hexagonal LuCo₃B₂ in P6/mmm
functional: PBEsol
average DOS within approximately ±0.4 eV of the Fermi level: 0.631 states/eV per atom

orthorhombic FeCo₅Al₆ in Cmmm
functional: SevenNet-0 (machine-learned potential)
volume: 11.6 Å^3/atom

(001) tetragonal Rb₂PdH₂ surface in I4/mmm, film thickness 19.0 Å
functional: HISS
calculated VBM–CBM gap: 1.80 eV

La2MnNiO6 in P21/c, (010) surface, 5.4 Å film
functional: r²SCAN
VBM depth below vacuum: 5.15 eV

(110) tetragonal Ti₂RuAu surface in P4/mmm, film thickness 10.7 Å
functional: r²SCAN
remark: doubtful
average DOS within approximately ±0.2 eV of the Fermi level: 0.926 states/eV per atom

orthorhombic ordered Ta₀.₅Nb₀.₅W₃ in Imm2
functional: HSE12s
average DOS within approximately ±0.2 eV of the Fermi level: 0.306 states/eV per atom

trigonal Ga₅AlAs₃Sb₃ in P3m1, neutral Al-on-Sb antisite defect (AlSb) (next to 1 Al and 3 Ga), 48 atoms per supercell, pure elements as reference
functional: r²SCAN
remark: doubtful
E_form: 1.47 eV

MoRh2Al in P4/mmm, (110) surface, 4.0 Å film
functional: MACE-MPA-0 (machine-learned potential)
γ_surf: 2.24 J m⁻²

ScRu2Ge2 in I4/mmm, neutral Ru-on-Sc antisite, 25-atom cell, from the pure elements
functional: PET-OMat-S (machine-learned potential)
E_form: 4.05 eV

Mg2NiAl3 in P63/mmc, neutral Ni vacancy, 36-atom cell
functional: HSE12
average DOS within approximately ±0.4 eV of the Fermi level: 0.254 states/eV per atom

(112̄0) rhombohedral ordered In₀.₂₅Al₀.₇₅Sb surface in R3m, film thickness 8.8 Å
functional: HSE06
γ_surf: 0.54 J m⁻²

tetragonal SrGaAlSe₄ in P4/nbm
functional: PET-OMat-S (machine-learned potential)
ΔHf: -1.16 eV atom⁻¹

ScAgCuIn in F-43m, (110) surface, 9.2 Å film
functional: PBEsol
workfunction: 4.12 eV

rhombohedral K₄PbF₆ in R3̄c, neutral Cu at an interstitial site (Cuᵢ), simulation box of 44 atoms
functional: LDA
total spin magnetic moment of the cell: 1 μB
largest atomic spin magnetic moment: 0.422 μB

MgCd5Te6 in R3, neutral Cd vacancy (site 3 of 3), 24-atom cell
functional: PBEsol
remark: doubtful: the moment doesn't fit the electron count, so bands are partly filled on this k-mesh
calculated widest gap in the density of states around EF: 0.889 eV
calculated E_gap (HOMO-LUMO): 0.000 eV

monoclinic Li₆BiSb in C2/m
functional: SevenNet-l3i5 (machine-learned potential)
ΔHf: -0.57 eV atom⁻¹